decomposition of adsorbed Mo(C6H6)(NH2) to adsorbed Mo(C6H6) and NH2 over the Mo/N-terminated (001) surface of β-Mo2N by rev-vdW-DF2 => r(Mo···N) of the scissile bond in the transition structure 2.72 Å, magnitude of the TS imaginary frequency with the slab atoms held fixed 130 cm^-1, Bader charge on the adsorbate in the transition state (net) -0.43 e, zero-point energy correction to the forward activation energy -0.03 eV
reaction Mo((CH3)3CN)(N(CH3)2)2* → Mo(N(CH3)2)2* + (CH3)3CN* on Mo(111) by rev-vdW-DF2 => r(Mo···N) of the scissile bond in the transition structure 2.69 Å, magnitude of the TS imaginary frequency with the slab atoms held fixed 85 cm^-1, Bader charge on the adsorbate in the transition state (net) -1.02 e, zero-point energy correction to the forward activation energy -0.02 eV